Computed values

* In3Al3NP5 [P3m1], at 3 GPa: HISS calculated direct band gap 0.700 eV
* Mg$_{3}$BN$_{3}$ (magnesium boron nitride) [P6$_{3}$/mmc, No. 194], -0.75% biaxial strain parallel to (0001): HSE06 calculated direct band gap 2.681 eV, strain energy per atom 1.001 meV/atom, average of the two in-plane principal stresses (tension taken as positive) -1.756 GPa
* RbIBr$_{2}$ (rubidium dibromoiodide) [R-3m, No. 166]: DD-RSH-CAM calculated direct band gap 5.116 eV
* MgZn4SSe4 [I-4m2], +1% uniaxial strain along [001]: vdW-DF3-opt2 calculated direct band gap 1.425 eV
* InGa$_{2}$BP$_{4}$ [R3m, No. 160], +0.5% biaxial strain parallel to (0001): HISS calculated direct band gap 1.245 eV, strain energy per atom 0.612 meV/atom, average of the two in-plane principal stresses (tension taken as positive) 1.018 GPa
* CuBC4N4 [P-43m], -2.4% biaxial strain in the (001) plane: PBEsol calculated direct band gap 3.403 eV
* KLi2Sb [R-3m]: HSE12 calculated direct band gap 1.375 eV, m$_{h}$* (harmonic average over directions) 0.311 m₀
* BaSnO2 [Pmmn]: r²SCAN+D3(BJ) calculated direct band gap 1.655 eV